Q: What does r2SCAN+D3(BJ) give for triclinic CuAgN₂C₂O₂ in P1̄ (remark: doubtful: it includes the strain energy of another functional's geometry)?
A: The mixing energy relative to AgNCO and CuNCO in the Cmcm structure is -7.447 meV per atom.